Computed values

missing oxygen atom with 2 added fluorine atoms near the interface of o-Hf0.5Zr0.5O2(100) on a-Al2O3, 0.7 Å deep in a-Al2O3, measured from interface 1; hybrid DFT (HSE06) (remark: one site in one model; not checked against measurements); binding energy (positive if bound) relative to 2 separate atoms of interstitial F 4.5 Å into the amorphous Al2O3 (Fermi level at the CBM of orthorhombic Hf0.5Zr0.5O2) 1.57 eV